Task: estimate the HSE result for a Ge-site vacancy close to the SiO2/Si0.25Ge0.75(001) interface with relaxed Si0.25Ge0.75 (4.7 Å into the Si0.25Ge0.75 from interface 2, at a site bonded to 3 Ge + 1 Si) (remark: one site in one model; this method missed its lab check).
Answer: 73Ge isotropic hyperfine interaction at the main spin-bearing atom, charge state -3 -222.4 MHz